DFT results

Within GW (G0W0@PBE), ordered ScIn₀.₅Ga₀.₅O₃ (P3̄m1) (ε_biax = +2% in the (0001) plane) is found to have a calculated smallest direct gap of 3.068 eV.
Within SevenNet-0 (machine-learned potential), La₂VCrO₆ (lanthanum vanadium chromium oxide) (P4/mmm) is found to have a volume of 12.3 Å³ per atom.